With r²SCAN+rVV10 with HSE06 band edges, we obtain for the monoclinic Bi₂Se₃O₁₀(100)/rhombohedral NaInSe₂(011̄2) heterointerface a valence offset (film less substrate) of -2.25 eV and a conduction offset (film less substrate) of 0.658 eV. Calculations on a film of cubic ZnS(110) on rock-salt MgO(100) with r²SCAN+rVV10 yield a work of separation of 0.312 J/m², a shortest distance across of 2.88 Å and an interface dipole of 0.228 eV. Calculations on an InP/In₀.₆₂₅Al₀.₃₇₅P₀.₆₂₅Sb₀.₃₇₅ heterostructure on a (001) InP substrate with HSE06+SOC yield an electron barrier from the first layer into the second of 0.469 eV, a hole barrier from the first layer into the second of -0.524 eV, a computed first layer's gap of 1.38 eV and a computed second layer's gap of 1.33 eV. Calculations on the β-NaN₃(011̄2)/tetragonal MgF₂(110) heterointerface with r²SCAN+rVV10 with HSE06 band edges yield a valence offset (film less substrate) of 3.41 eV and a conduction offset (film less substrate) of -0.982 eV. With r²SCAN+rVV10, we obtain for a film of orthorhombic PtSi(101) on cubic ScPt(110) a work of separation of 2.96 J/m², a shortest distance across of 2.44 Å and a contact potential of 1.46 eV. Calculations on SrFI on HfNI with r²SCAN+rVV10 yield a binding energy of 11.2 meV/Å², a spacing of 3.83 Å and an interface dipole of -0.0116 eV. Calculations on MgMn2O4 [I41/amd] with revTPSS yield a largest atomic moment of 3.14 μB, a magnetisation of 0.00 T and a lead of parallel spins over the best other order of -96 meV per magnetic atom. In the lab, MgMn2O4 (phase not stated) shows a saturation moment per atom of 0.029 μB (4.2 K, approximate). Calculations on the cubic Ge(110)/hexagonal LiO(101̄0) heterointerface with r²SCAN+rVV10 with HSE06 band edges yield a valence offset (film less substrate) of 1.80 eV and a conduction offset (film less substrate) of -1.89 eV.